Calculated properties

crystal, space group, system, functional, remark, result
CuIn3As2Te2, P-4m2, -, HSE06+D3, -, bulk modulus calculated with the HSE06 hybrid functional 60 GPa; shear modulus (HSE06) 26 GPa; Young's modulus E from the HSE06 hybrid functional 68 GPa; Debye velocity 2.32 km s⁻¹; minimum single-crystal shear modulus G_min 16.3 GPa
Na3AsS4, I-43m, -, derived from AFQMC on cohesion (with the RPA's size correction), -, correlation energy contribution to cohesion 1.41 eV atom⁻¹
NdAu3In3, "Pmmn, #59", -, r²SCAN, 4f moments left out, net magnetization 0.00 μB per atom
In2AlP3, I-4m2, -, r²SCAN, -, shear modulus of elasticity 39 GPa; Young modulus 100 GPa
CeY4S7, "Cm, #8", -, r²SCAN, -, theoretical density 4.25 g/cm³; formation energy with respect to competing phases -6 meV/atom; E_coh 5.84 eV atom⁻¹; electronic density of states at the Fermi level N(EF) 0.21 per eV per atom
CdAl4As4S, "Cm, #8", -, HSE, -, computed minimum vertical gap between the valence and conduction bands 2.59 eV; computed SOC-corrected band gap 2.33 eV
Ca4MnO5, "I4/m, #87", -, r2SCAN+U, -, computed band gap Eg 3.46 eV
Ca3AsP2, "P-62m, #189", (11-22) surface, r²SCAN, may be polar, E_surf 0.87 J m⁻²
NbSe4, P4/mcc, -, r²SCAN, -, atomic volume 22.8 Å³/atom
Fe3Co4Ga, "P4/mmm, #123", -, r²SCAN, -, shear modulus of elasticity 115 GPa; Young modulus 290 GPa
Sc5SbSe4, "R-3m, #166", -, r2SCAN+rVV10, -, theoretical density 5.13 g/cm³; formation energy with respect to competing phases 44 meV/atom; E_coh 5.15 eV atom⁻¹; electronic density of states at the Fermi level N(EF) 0.48 per eV per atom
Zn2SiSe4, "I-42m, #121", -, the RPA on the bulk modulus (on r2SCAN's orbitals), -, RPA bulk modulus 43.6 GPa